{"compound": "Pb2HfSnO6", "space_group": "P4/mmm", "method": "MACE-MPA-0 (machine-learned potential)", "lowest ω_opt(Γ) (< 0 if imaginary) [cm-1]": -110.9}
{"compound": "Cd2SSe", "space_group": "P-4m2", "system": "+3% biaxial strain in the (001) plane", "method": "Stillinger-Weber (force field)", "lowest ω_opt(Γ) (< 0 if imaginary) [cm-1]": 115.6}
{"compound": "In2Ge2O7", "space_group": "Fd-3m, No. 227", "system": "at a pressure of 3 GPa", "method": "GGA-PBEsol", "lowest ω_opt(Γ) (< 0 if imaginary) [cm-1]": 63.56, "mean electronic dielectric constant ε∞": 4.685, "direction-averaged n(0)": 2.164, "ne − no": 0.000}
{"compound": "Li6O2ClBr", "space_group": "P4/mmm, No. 123", "system": "+2.4% strain applied along the [001] axis", "method": "PBEsol+D3(BJ)", "lowest ω_opt(Γ) (< 0 if imaginary) [cm-1]": 124.1}
{"compound": "Ba2YNbO6", "space_group": "Fm-3m, No. 225", "system": "applied [110]–[001] shear of +3.6%", "method": "PET-OMAD-S (machine-learned potential)", "lowest ω_opt(Γ) (< 0 if imaginary) [cm-1]": -94.90}
{"compound": "Co2GeSi", "space_group": "P21", "system": "+2.4% uniaxial strain along [001]", "method": "GGA-PBEsol", "lowest ω_opt(Γ) (< 0 if imaginary) [cm-1]": 113.8}
{"compound": "wurtzite AlAs", "space_group": "P63mc, No. 186", "system": "+1.5% strain applied along the [1-100] axis", "method": "GFN1-xTB (tight binding)", "lowest ω_opt(Γ) (< 0 if imaginary) [cm-1]": 37.59}
{"compound": "HfVN2", "space_group": "P-6m2, No. 187", "system": "under biaxial strain of +2.4% in the (0001) plane, other dimensions fixed", "method": "PET-OMat-S (machine-learned potential)", "lowest ω_opt(Γ) (< 0 if imaginary) [cm-1]": 140.7}
{"compound": "2H-SiC", "space_group": "P63mc, No. 186", "system": "under uniaxial strain of -1.5% in the [0001] direction, other dimensions fixed", "method": "non-SCC DFTB (tight binding)", "lowest ω_opt(Γ) (< 0 if imaginary) [cm-1]": 274.2}
{"compound": "Al3PAsSb", "space_group": "P3m1, No. 156", "system": "applied [0001]–[11-20] shear of +2.25%", "method": "PET-OMAD-S (machine-learned potential)", "lowest ω_opt(Γ) (< 0 if imaginary) [cm-1]": 51.91}
{"compound": "ZrWSi2", "space_group": "P-6m2, No. 187", "method": "GGA-PBE", "lowest ω_opt(Γ) (< 0 if imaginary) [cm-1]": 141.9}
{"compound": "Hg3S2Se", "space_group": "P-3m1, No. 164", "method": "GGA-PBE", "lowest ω_opt(Γ) (< 0 if imaginary) [cm-1]": -125.5}